First-principles data

Calculations on ThPd2Si2 [I4/mmm] with DFT-r2SCAN yield a theoretical energy band gap of 0.00 eV.

Calculations on zinc indium selenide [I-4, tetragonal] with HSE06@PBE yield a theoretical energy band gap of 1.80 eV. Measurements on it find a band gap of 1.82 eV (defect chalcopyrite, 298 K).